Simulation summary

## NbSi2 (#180), migration of the magnesium interstitial
DFT-r2SCAN results
μ(Mg) in the lowest-energy state: 0 μ_B
ground-state relaxation volume: 22.8 Å3
closest Mg-Si contact in the lowest-energy structure: 2.32 Å
closest Mg-Nb contact in the lowest-energy structure: 2.55 Å